Calculated properties

At the hybrid DFT (HSE06) level, complex of one oxygen vacancy and 2 hydrogen atoms near the m-HfO$_{2}$(001)/a-SiO$_{2}$ interface (d = 0.7 Å from interface 1 into m-HfO$_{2}$) (remark: one site in one model; shallow levels aren't counted; the passivant doesn't stay bonded at the defect; a nearby site is lower; a lower state of another sort isn't counted; its depth differs with its charge) shows a thermodynamically stable charge state at E$_{F}$ = E$_{VBM}$ of monoclinic HfO$_{2}$ of 4 e and a stable charge state at E$_{F}$ = E$_{CBM}$ of monoclinic HfO$_{2}$ of -2 e. According to RPBE//rev-vdW-DF2, the reaction AlH2(N(CH3)3)* → AlH(N(CH3)3)* + H* on Al-terminated Ni2Al3(10-11) (remark: this method puts whole depositions too far uphill) has a ΔE$_{rxn}$ (species adsorbed separately) of -0.23 eV. According to r²SCAN on HSE06 geometries, the point defect Sn$_\text{Y}$ in cubic yttrium(III) oxide (charge -2, spin 1/2, on the Y site with 6 O at a mean 2.28 Å, about C3 symmetry, nucleus: Sn with 3 O at 2.39 to 2.40 Å, part of the defect and with the most spin) (remark: this charge is never the stable one; the isotropic part lacks core polarization) has a ¹¹⁹Sn isotropic hyperfine parameter of 1338 MHz and a ¹¹⁹Sn dipolar hyperfine coupling T (A∥ = a$_{iso}$ + 2T) of -430 MHz. According to hybrid DFT (HSE06), an added In atom (bonded to 5 O at 2.00 to 2.30 Å; 0.6 Å into the amorphous HfO2 from the interface) at In on Hf's site (charge -1; 0.6 Å into the amorphous HfO2 from the interface) in a stack of bilayer of a-HfO$_{2}$ on top of a-InGaZn$_{4}$O$_{7}$ (remark: one small model of the interface) has a ground-state intrinsic atomic orbital charge q$_{IAO}$ of In of 1.11 e. According to RPBE//rev-vdW-DF2, NH$_{3}$* → NH$_{2}$* + H* on Mo(321) precovered with 1.2 C$_{6}$H$_{6}$/nm² (1.67 nm² of surface per periodic cell) (remark: the clean surface's cell may differ in width) has a coverage-induced shift of the transition-state energy from its clean-surface value, both relative to the gas phase of 0.07 eV. According to rev-vdW-DF2, Pd_Si defect 4.6 Å beneath the Si/Ti-terminated (131) surface of C54 TiSi$_{2}$ (a < b < c setting) has a Pd z-coordinate relative to the top atoms of the clean slab (positive towards vacuum) of -4.49 angstrom, an off-site displacement of Pd of 0.09 angstrom, a minimum Pd–Si interatomic distance of 2.53 angstrom, a minimum Pd–Ti interatomic distance of 2.63 angstrom, an atoms-in-molecules (AIM) charge of palladium of -0.90 e and a maximum relaxation distance of any host atom of 0.13 angstrom. At the RPBE ΔSCF on r²SCAN+rVV10 geometries level, an F atom (in F5W; bonded to W; F-W 1.87 Å) of the adsorbed product of the step WF6 → WF5* + F* on bare Pt(111) surface (adsorption density 0.94 nm⁻²) (remark: not checked against measurements; the program warned about the relaxation's electronic state; the product may have lower forms; a charge-transfer final state, so the main line may lie higher) shows a F 1s binding energy shift relative to F bonded to W in gas-phase WF$_{6}$ (work function of the adsorbate-free surface added) of -4.02 eV. According to DFT (r2SCAN), aluminium phosphide (AlP) [F-43m] (stretched along [100], otherwise unconstrained) has a frequency of the softest non-translational phonon mode in a small supercell under 20% tensile strain (negative values denote imaginary modes) of 3.25 THz, a frequency of the softest non-translational phonon mode in a small supercell under 27.5% tensile strain (negative values denote imaginary modes) of 2.88 THz and a frequency of the softest non-translational phonon mode in a small supercell under 30% tensile strain (negative values denote imaginary modes) of 2.10 THz. At the r²SCAN ΔSCF on HSE06 geometries level, an O atom (bonded to 1 Si at 1.67 Å and 2 Hf at 2.11 to 2.27 Å; 4.7 Å from the defect's centre; 0.4 Å into the amorphous SiO2 from the SiO2/HfO2 interface nearest the channel's upper face) at an O vacancy (charge +2; 0.5 Å into the amorphous SiO2 from the SiO2/HfO2 interface nearest the channel's upper face) in a stack of HfO$_{2}$/SiO$_{2}$/(001) Si heterostructure (remark: atoms' shifts narrowly missed their lab check; one small model of the interface; includes a wider rearrangement of the stack; the defect has rebonded away from its first site; a final state kept from drawing electrons into an empty level; not converged with the cell's size) shows a XPS binding-energy shift of O 1s from the same atom's defect-free value of 1.30 eV. According to r²SCAN ΔSCF on r²SCAN+rVV10 geometries, a C atom (in C4H12NSi; bonded to 2 H, N and C; one of 2 alike) of the adsorbed product of the step N-H* + SiH2(NEt2)2 → N-SiH2(NEt2)* + HNEt2 on (111) face of TiN with NH filling all positions of the missing next nitrogen layer (adsorption density 1.08 nm⁻²) (remark: its lab check passed, but had no case like this; an idealized termination; the product may have lower forms; the hole is probably overscreened in this small cell) has an E$_{B}$(C 1s) (E$_{F}$ = 0, calibrated to one experimental line) of 287.15 eV. According to LAK on r²SCAN geometries, a Ga atom (bonded to 4 O; 3.51 Å from the defect) at an O vacancy (charge 0; the missing O was bonded to 2 Ga and 1 Zn; nearest metals Ga at 1.4 Å, Ga at 1.7 Å, Zn at 2.3 Å, Ga at 3.1 Å and Ga at 3.1 Å) in non-crystalline Ga-Zn oxide of metal composition Ga:Zn = 2:1 (remark: such values missed their lab check; a learned potential made the glass) has a C_Q (e²qQ/h) of ⁷¹Ga of 16.2 MHz. According to optB86b-vdW on r²SCAN geometries, vacancy-mediated Re diffusion in AlNTi$_{2}$ [P6$_{3}$/mmc] (substitutional on the Al site, paired with V_Al) (remark: the same calculation in r2SCAN missed its lab check) has an activation energy of diffusion at a fixed vacancy concentration of 1.01 eV. At the PBE0-D3(BJ) on r²SCAN+rVV10 geometries level, the reaction Ca-O + NH3 → Ca-NH2 + H-O of one molecule with one Ca-O bond in CaMgSi$_{2}$O$_{6}$ in the amorphous state (for cleavage of one typical Ca–O bond of length 2.41 Å, Ca center bound to 7 O, departing O bound to 1 Si and 3 Ca, angles at O of 98°, 101° and 161° to the bond) (remark: a learned potential made the glass; the attacked bond doesn't fully break) shows a calculated HOMO–LUMO gap of the transition-state cell at Γ of 5.42 eV and a calculated zone-centre energy gap of the cell at the product geometry of 5.40 eV. According to DFT (r2SCAN), a vacant Si site near the interface of SiO$_{2}$ on 4H-SiC(1-100) (d = 1.1 Å into 4H-SiC (interface 2), bonds to 3 C + 1 O) (remark: one site in one model; includes a wider rearrangement of the stack; its rebonding leaves an atom further out short of a bond; not converged with the cell's size; a broken-symmetry spin state; the same calculation in HSE06 missed its lab check) has an E$_{t}$ − E$_{v}$ (-2/-3), 4H-SiC of 2.49 eV. According to transition-state theory on HSE06-D3(BJ)//r²SCAN+rVV10, the reaction N-Si(SiCl3)(NH2)2* + NH3 → N-Si(NH2)3* + SiHCl3 (co-reactant's ligand exchange; following N-H* + Si2Cl6 → N-Si(SiCl3)Cl2* + HCl and then N-Si(SiCl3)Cl2* + NH3 → N-Si(SiCl3)Cl(NH2)* + HCl and then N-Si(SiCl3)Cl(NH2)* + NH3 → N-Si(SiCl3)(NH2)2* + HCl; the grafted Si is bonded to one NH of the surface; SiCl3 = trichlorosilyl) on β-phase Si$_{3}$N$_{4}$(0001) at coverages of 6.0 NH$_{2}$ nm⁻² and 6.0 NH nm⁻² (calculated in a cell of 1.50 square nanometers) (remark: r2SCAN+rVV10 missed its lab check on barriers) has a common logarithm of the reaction rate in s⁻¹ per open site under 1 Torr of reactant gas at 100 °C of -3.6, a common logarithm of the reaction rate in s⁻¹ per open site under 1 Torr of reactant gas at 200 °C of -2.6, a common logarithm of the reaction rate in s⁻¹ per open site under 1 Torr of reactant gas at 300 °C of -1.9, a common logarithm of the reaction rate in s⁻¹ per open site under 1 Torr of reactant gas at 400 °C of -1.4, a log10 of the first-order rate constant in s⁻¹ for barrier crossing from the adsorbed state at 100 °C of 1.1 and a log10 of the first-order rate constant in s⁻¹ for barrier crossing from the adsorbed state at 200 °C of 3.2. At the r²SCAN+rVV10 level, a surface Si atom (bonded to 3 Si, and to F of the adsorbate; 2.8 Å below the adsorbate-free surface's top heavy atom) beside reacted NF3 (split into N (on Si) and 3 × F (on Si)) on Si(100)-(2×1):H,NH$_{2}$ with one of each on every dimer and all NH$_{2}$ along the same edge of the row (adsorption density 0.85 nm⁻²) (remark: other products may be lower) shows a d$_{min}$(Si–Si) of 2.35 angstrom, a maximum bond distance r$_{max}$(Si–Si) of 2.41 angstrom and a silicon–fluorine bond distance to the adsorbate of 1.65 angstrom. At the HSE06 ΔSCF on r²SCAN+rVV10 geometries level, a surface In atom (bonded to 5 O, and to F of the adsorbate; 1.7 Å below the adsorbate-free surface's top heavy atom) beside reacted HF (split into F (on In) and H (on O)) on hydroxylated bixbyite In$_{2}$O$_{3}$(111) surface with 3.4 bridging OH groups per nm² (adsorption density 0.56 nm⁻²) (remark: its lab check passed, but had no case like this; its calibration, in a metal, may not carry over; other products may be lower) shows an In 3d5/2 core ionization energy (relative to the vacuum level of the surface with no adsorbate, calibrated using one experimental peak) of 448.72 eV. According to DD-r²SCAN, the point defect Ti$_\text{Sn}$ in cassiterite (stannic oxide) (total magnetization (μB): 1 for q = +1, 0 for q = 0) (remark: from an extrapolated curve; such barriers missed their lab check, and real ones can be far lower) has an electron capture barrier from Marcus theory (initial charge state +1) of 0.57 eV, a classical hole-capture energy barrier from the crossing of the configuration-coordinate curves, initial charge 0 of 0.03 eV and a Marcus barrier height for hole trapping at the defect with charge 0 of 0.03 eV. According to rev-vdW-DF2, solid Fe2(C2H4OSe2)(CO)6 (C2H4OSe2 has SMILES [Se-]COC[Se-]) (molecular crystal, space group P21, 2 formula units per primitive cell, an ordered model of a disordered crystal) (remark: this method missed its lab check on differences between like compounds) has a zero-point contribution to ΔH$_{sub}$ of -3.4 kJ/mol. At the HSE06 (partly with r²SCAN force constants) + T-matrix and Boltzmann transport level, V on In's site in wurtzite InN [P63mc] (charge +2, no free-carrier scattering, 1e20 defects/cm³, 300 K, relaxation-time approximation) (remark: the same calculation in r2SCAN missed its lab check on dopants that give free carriers; the defect's scattering is probably a little low; the change in the bonds probably reaches beyond the atoms calculated; from a small supercell, whose images affect the defect strongly) shows a frequency up to which the spectral thermal conductivity integrates to 50% of κ$_{lat}$ of 1.5 THz and a phonon mean free path (MFP) at which cumulative κ reaches 50% of the total of 550 nm. At the LAK on r²SCAN geometries level, an In atom (bonded to 5 O; 3.19 Å from the defect) (the lower in coupling of 2 such) at interstitial H (charge +1; as a hydroxyl; nearest metals In at 2.5 Å, In at 2.6 Å, In at 2.7 Å, In at 2.8 Å and In at 3.2 Å) in non-crystalline In-Zn oxide of metal composition In:Zn = 5:1 (remark: such values missed their lab check, which had only other elements; a learned potential made the glass) shows a C_Q (e²qQ/h) of ¹¹⁵In of 186 MHz. According to G0W0 from r²SCAN + r²SCAN relaxation energies, the point defect Ce$_\text{Mg}$ in ordered Mg$_{0.5}$Zn$_{0.5}$O [Pmc2$_{1}$] (chemically ordered alloy) (remark: less sure for a partly filled d or f shell; an unsure finite-size correction; the host's gap may be too narrow; a doubtful quasiparticle; not converged with the cell's size; not checked against measurements) has a (+2/+1) CTL above the VBM of 2.06 eV. According to harmonic transition-state theory on optB88-vdW//rev-vdW-DF2, the reaction Ni(CO)$_{4}$* → Ni(CO)$_{3}$* + CO* on the Al/Ni termination of NiAl(110) precovered by CH$_{3}$ at 5.3 per nm² (0.94 nm² of surface per periodic cell) (remark: the same calculation in rev-vdW-DF2 missed its lab check on clean surfaces' barriers; may be too fast, as any rise to the separated fragments isn't counted) has a log₁₀ of the forward rate constant k$_{f}$ (s⁻¹) at 200 °C of 10.9, a log₁₀ of the forward rate constant k$_{f}$ (s⁻¹) at 300 °C of 11.1 and a log₁₀ of the forward rate constant k$_{f}$ (s⁻¹) at 400 °C of 11.3. According to r²SCAN on HSE06 geometries, the Ta$_\text{Hf}$-In$_\text{Hf}$ complex in monoclinic hafnium dioxide (charge state -1, total spin 1/2, approximate point group C1) has a total spin population on the Hf atoms of 0.10 electrons, a total spin population on the In atoms of 0.01 electrons, a total spin population on the O atoms of 0.25 electrons and a total spin population on the Ta atoms of 0.65 electrons.